compound, space group, functional, average volume per atom [Å3/atom]
Zr4GaSnC2, P-6m2, DFT (PBEsol), 17